[SOGGA11] AlIn6Sb7 in I-4m2, tetragonal (remark: doubtful: it includes the strain energy of another functional's geometry): formation energy = 0.02 eV per atom
[OFR2] Sn2TiZr5 in I4/mmm, tetragonal: formation energy = -0.36 eV per atom
[HSE06] Be3Sr3Sb2AsH3 in R3, rhombohedral: formation energy = -0.73 eV per atom
[HSE06] In2CuAuSe4 in I-4, tetragonal: formation energy = -0.50 eV per atom